DFT results

Task: estimate the vdW-DF-cx result for CuAl3P2Se2 (P-4m2).
Answer: lowest Γ-point phonon frequency excluding acoustic modes (imaginary reported as negative) 54.53 cm⁻¹